Simulation summary

We ran WC on Al_Si in cubic MoCoSi (F-43m) (25% Al) (remark: doubtful: the average over energy may be far from the value at the Fermi level itself, and can even change the other way) and found that its electronic density of states near the Fermi level (within about 0.4 eV) is 0.936 states/eV per atom and its spin polarization ratio near the Fermi energy is 4.81 %.
When the rhombohedral ScCdInO4 (11-20) surface (R3m) (3.5 Å film) is calculated with GGA-PBE, the surface energy σ is 0.76 J/m^2.
We ran GGA-PBEsol on the cubic GaAs (110) surface (22.4 Å film) and found that its EA is 4.41 eV. Experiment gives it an electron affinity of 4.07 eV (single crystal, (110) face, photoelectric threshold minus gap).
When tetragonal CoAgCu2 (P4/mmm) is calculated with GGA-PBE, the electronic density of states near the Fermi level (within about 0.2 eV) is 0.775 states/eV per atom, the spin polarization ratio near the Fermi energy is -66.59 % and the maximum local spin moment is 1.656 μB.
We ran GGA-PBE on monoclinic Au4Pb2AsP2Sb (Cm) (remark: doubtful: the cell and its end members may not have kept one structure) and found that its alloy formation enthalpy from the Cm parent compounds Au4Pb2P3Sb and Au4Pb2As3Sb is 0.158 meV atom⁻¹.
When the (100) surface of SnGeO4 (P-421m) (9.2 Å film) is calculated with PBE0@PBE, the ionization potential is 9.77 eV.
When the hexagonal InN (11-20) surface (10.6 Å film) is calculated with GGA-PBE, the ionization potential is 5.29 eV.
When the (010) surface of YScInN3 (Imm2) (7.1 Å film) is calculated with PET-OMAD-S (machine-learned potential), the surface energy σ is 1.01 J/m^2.
When a neutral Te-on-Bi antisite in BiSbSe2Te (R3m) (35-atom cell, from the pure elements) is calculated with SevenNet-l3i5+D3(BJ) (machine-learned potential), the defect formation enthalpy ΔHf is 0.90 eV.
When the monoclinic MgCu2SnSe4 (100) surface (C2/m) (19.0 Å film) is calculated with PBE+D3(BJ), the electron work function is 5.31 eV.
We ran r²SCAN on tetragonal LaFeSi (P4/nmm) and found that its electronic density of states near the Fermi level (within about 0.4 eV) is 0.768 states/eV per atom.
We ran vdW-DF2 on the orthorhombic NiFe (001) surface (Pmma) (17.2 Å film) and found that its electron work function is 4.45 eV.
When Si3GeO8 (C2) is calculated with GGA-PBEsol, the alloy formation enthalpy from the P41212 parent compounds SiO2 and GeO2 is 7.087 meV atom⁻¹.
We ran PBE+D3(BJ) on the (0001) surface of beta-Ge3N4 (P63/m) (7.8 Å film) and found that its ionization potential is 5.93 eV.
When a neutral Zn vacancy in ZnMn2O4 (I41/amd) (28-atom cell) is calculated with GGA-PBEsol (remark: not the ground state), the total spin moment per cell is 26 μB and the maximum local spin moment is 3.131 μB.
When a two-dimensional structure of tetragonal LiOH (P4/nmm) (1 layer) is calculated with rev-vdW-DF2, the ionization potential is 5.26 eV.
When B20 MnSi (P213) is calculated with GGA-PBE, the total magnetic moment per atom is 0.47 μ_B/atom. When it is measured, the saturation moment per atom is 0.2 μB (magnetization measurement).
We ran GGA-PBEsol on the rutile VO2 (001) surface (P4_2/mnm) (5.6 Å film) and found that its surface energy σ is 1.24 J/m^2.
When orthorhombic MnFe2Co4Ni5 (Pmmm) is calculated with GGA-PBE, the electronic density of states near the Fermi level (within about 0.4 eV) is 1.004 states/eV per atom, the spin polarization ratio near the Fermi energy is -17.27 % and the maximum local spin moment is 2.722 μB.
When a neutral Ce-on-Hf antisite in CeHfO4 (C2/c) (24-atom cell) is calculated with GGA-PBEsol, the average outward displacement of the defect's nearest neighbors is 0.127 angstrom and the max. displacement of host atoms is 0.259 angstrom.
When the rhombohedral Al2O3 (11-20) surface (R3m) (9.1 Å film) is calculated with GGA-PBEsol, the EA is 3.39 eV. In experiments on Al2O3 (phase not stated), the electron affinity is 1.92 eV.
We ran r²SCAN on cubic Ga4P3N (P-43m) (remark: doubtful: it includes the strain energy of another functional's geometry) and found that its alloy formation enthalpy from the F-43m parent compounds GaP and GaN is 161.9 meV atom⁻¹.
We ran PET-OMAD-S (machine-learned potential) on the tetragonal CaMoO4 (001) surface (I4_1/a) (11.1 Å film) and found that its surface energy σ is 0.46 J/m^2.
We ran PW91 on the (11-20) surface of Nb2CN (P3m1) (6.5 Å film) (remark: doubtful: it includes the strain energy of another functional's geometry) and found that its surface energy σ is 1.48 J/m^2.